Simulation summary

Task: estimate the r2SCAN on HSE06 geometries result for substitutional cobalt on the gallium site (Co_Ga) in wurtzite GaN (space group P6₃mc) (charge +1, spin 5/2, about C3v symmetry, nucleus: Ga with 4 N at 1.93 to 1.99 Å, 3.19 Å from the atom with the most spin, mean of 3 alike) (remark: the isotropic part lacks core polarization; in a test radical the isotropic part was over 25% off the all-electron value).
Answer: ⁶⁹Ga isotropic hyperfine coupling -5.67 MHz and ⁶⁹Ga anisotropic hyperfine parameter b (A∥ = a + 2b) 1.79 MHz

Q: What does DD-PBE0 on HSE06 geometries give for Hf on Ga's site next to Li on Ga's site in beta-Ga2O3 (space group C2/m) (charge 0, spin 1/2, on the Ga site with 6 O at a mean 2.00 Å and the Ga site with 6 O at a mean 2.00 Å, about C1 symmetry, nucleus: Ga with 6 O at 1.93 to 2.06 Å, 2.06 Å from the atom with the most spin) (remark: the isotropic part lacks core polarization)?
A: The ⁶⁹Ga isotropic hyperfine coupling is -43.8 MHz and the ⁶⁹Ga anisotropic hyperfine parameter b (A∥ = a + 2b) is -0.46 MHz.